Task: estimate the r²SCAN result for YScAs2 (R-3m, No. 166).
Answer: colour parameter L* 69, redness (a*) 0.00, colour coordinate b* 1 and CIELAB chroma 1